Task: estimate the r2SCAN+rVV10 result for chalcopyrite CuAlTe2.
Answer: mean phonon frequency (Cu) 126 cm-1, mean phonon frequency (Al) 283 cm-1 and mean phonon frequency (Te) 117 cm-1

Task: estimate the r2SCAN+U result for HfV2O6 (C2/m).
Answer: mean phonon frequency (Hf) 135 cm-1, mean phonon frequency (V) 379 cm-1 and mean phonon frequency (O) 441 cm-1

Q: What does r²SCAN give for HfZr3O8 (P1)?
A: The mean phonon frequency (Hf) is 160 cm-1, the mean phonon frequency (Zr) is 228 cm-1 and the mean phonon frequency (O) is 452 cm-1.

Task: estimate the r2SCAN+rVV10 result for BiCrSe3 (P21/m).
Answer: mean phonon frequency 141 cm-1, Debye temperature of the mean phonon frequency 271 K, widest phonon gap 11 cm-1, zero point energy 26.2 meV/atom and isochoric specific heat at 298 K 0.239 J/(g K)

Task: estimate the r2SCAN+U result for NaTl2CrF6 (Fm-3m).
Answer: mean phonon frequency (Na) 204 cm-1, mean phonon frequency (Tl) 49 cm-1, mean phonon frequency (Cr) 334 cm-1 and mean phonon frequency (F) 259 cm-1

Q: What does r²SCAN give for BaPd(PO4)2 (R-3)?
A: The mean phonon frequency (Ba) is 86 cm-1, the mean phonon frequency (Pd) is 269 cm-1, the mean phonon frequency (P) is 620 cm-1 and the mean phonon frequency (O) is 507 cm-1.

Task: estimate the r²SCAN result for LuCuS2 (Pnma).
Answer: mean phonon frequency (Lu) 101 cm-1, mean phonon frequency (Cu) 103 cm-1 and mean phonon frequency (S) 253 cm-1

Q: What does r²SCAN give for BaAg(CO3)2 (C2/c)?
A: The mean phonon frequency (Ag) is 117 cm-1, the mean phonon frequency (Ba) is 98 cm-1, the mean phonon frequency (C) is 963 cm-1 and the mean phonon frequency (O) is 475 cm-1.

Task: estimate the r²SCAN result for Cu3CrO6 (R-3).
Answer: mean phonon frequency 333 cm-1, Debye temperature of the mean phonon frequency 639 K, widest phonon gap 6 cm-1, zero point energy 61.9 meV/atom and isochoric specific heat at 298 K 0.582 J/(g K)

Q: What does r²SCAN give for Zn2AlCr3S8 (R-3m)?
A: The mean phonon frequency (Zn) is 151 cm-1, the mean phonon frequency (Al) is 285 cm-1, the mean phonon frequency (Cr) is 242 cm-1 and the mean phonon frequency (S) is 280 cm-1.

Task: estimate the r2SCAN+rVV10 result for MgInGaSe4 (I-4).
Answer: mean phonon frequency (Mg) 248 cm-1, mean phonon frequency (In) 127 cm-1, mean phonon frequency (Ga) 177 cm-1 and mean phonon frequency (Se) 144 cm-1

Q: What does r²SCAN give for Mn5Co (Cmmm)?
A: The mean phonon frequency (Mn) is 175 cm-1 and the mean phonon frequency (Co) is 185 cm-1.

Q: What does r²SCAN give for ZnBeSe2 (P-4m2)?
A: The mean phonon frequency (Zn) is 156 cm-1, the mean phonon frequency (Be) is 435 cm-1 and the mean phonon frequency (Se) is 166 cm-1.

Task: estimate the r2SCAN+U result for BaSr2CoO5 (I4/mcm).
Answer: mean phonon frequency (Ba) 96 cm-1, mean phonon frequency (Sr) 139 cm-1, mean phonon frequency (Co) 307 cm-1 and mean phonon frequency (O) 341 cm-1

Q: What does r2SCAN+rVV10 give for AuAl5Te8 (P-42m)?
A: The mean phonon frequency (Au) is 53 cm-1, the mean phonon frequency (Al) is 274 cm-1 and the mean phonon frequency (Te) is 105 cm-1.

Q: What does r2SCAN+rVV10 give for Mg(HSeO3)2·4H2O (C2/c)?
A: The mean phonon frequency (Mg) is 327 cm-1, the mean phonon frequency (H) is 1671 cm-1, the mean phonon frequency (Se) is 243 cm-1 and the mean phonon frequency (O) is 420 cm-1.

Q: What does r²SCAN give for Sr2Mn3Sb2O2 (I4/mmm)?
A: The mean phonon frequency is 175 cm-1, the Debye temperature of the mean phonon frequency is 335 K, the widest phonon gap is 7 cm-1, the zero point energy is 32.5 meV/atom and the isochoric specific heat at 298 K is 0.340 J/(g K).

Task: estimate the r²SCAN result for Sr2Cu2ZrSe5 (C2/m).
Answer: mean phonon frequency (Sr) 99 cm-1, mean phonon frequency (Cu) 122 cm-1, mean phonon frequency (Zr) 127 cm-1 and mean phonon frequency (Se) 140 cm-1

Q: What does r²SCAN give for Ba2GeO4 (P21/c)?
A: The mean phonon frequency (Ba) is 99 cm-1, the mean phonon frequency (Ge) is 298 cm-1 and the mean phonon frequency (O) is 379 cm-1.

Task: estimate the r2SCAN+rVV10 result for Rb4CdBr6 (R-3c).
Answer: mean phonon frequency (Rb) 72 cm-1, mean phonon frequency (Cd) 94 cm-1 and mean phonon frequency (Br) 87 cm-1

Task: estimate the r2SCAN+rVV10 result for KGdTe4 (P4/nbm).
Answer: mean phonon frequency (K) 106 cm-1, mean phonon frequency (Gd) 98 cm-1 and mean phonon frequency (Te) 96 cm-1

Q: What does r2SCAN+rVV10 give for ordered Hg0.5Cd0.5Te (Cm)?
A: The mean phonon frequency (Hg) is 58 cm-1, the mean phonon frequency (Cd) is 94 cm-1 and the mean phonon frequency (Te) is 107 cm-1.

Q: What does r2SCAN+rVV10 give for PdGeS3 (C2/m)?
A: The mean phonon frequency (Pd) is 152 cm-1, the mean phonon frequency (Ge) is 206 cm-1 and the mean phonon frequency (S) is 274 cm-1.

Task: estimate the r²SCAN result for PrScO3 (Pnma).
Answer: mean phonon frequency (Pr) 134 cm-1, mean phonon frequency (Sc) 301 cm-1 and mean phonon frequency (O) 393 cm-1

Q: What does r2SCAN+rVV10 give for CuAu-type CuInSe2?
A: The mean phonon frequency (Cu) is 117 cm-1, the mean phonon frequency (In) is 122 cm-1 and the mean phonon frequency (Se) is 156 cm-1.

Q: What does r²SCAN give for Ni3PtSi4 (P21/m)?
A: The mean phonon frequency (Ni) is 203 cm-1, the mean phonon frequency (Pt) is 123 cm-1 and the mean phonon frequency (Si) is 307 cm-1.

Q: What does r2SCAN+U give for β-MnO2?
A: The mean phonon frequency (Mn) is 336 cm-1 and the mean phonon frequency (O) is 499 cm-1.

Q: What does r²SCAN give for YVOSe2 (C2/m)?
A: The mean phonon frequency is 211 cm-1, the Debye temperature of the mean phonon frequency is 405 K, the widest phonon gap is 35 cm-1, the zero point energy is 39.3 meV/atom and the isochoric specific heat at 298 K is 0.358 J/(g K).

Task: estimate the r²SCAN result for AgAlSi3O8 (P-1).
Answer: mean phonon frequency (Ag) 72 cm-1, mean phonon frequency (Al) 483 cm-1, mean phonon frequency (Si) 603 cm-1 and mean phonon frequency (O) 522 cm-1

Task: estimate the r2SCAN+rVV10 result for Te2Se (P63mc).
Answer: mean phonon frequency (Te) 94 cm-1 and mean phonon frequency (Se) 104 cm-1

Task: estimate the r²SCAN result for LaYO2Se (P21/m).
Answer: mean phonon frequency (La) 140 cm-1, mean phonon frequency (Y) 179 cm-1, mean phonon frequency (O) 399 cm-1 and mean phonon frequency (Se) 113 cm-1

Task: estimate the r2SCAN+U result for BaVSi2O7 (Cmcm).
Answer: mean phonon frequency (Ba) 108 cm-1, mean phonon frequency (V) 356 cm-1, mean phonon frequency (Si) 600 cm-1 and mean phonon frequency (O) 488 cm-1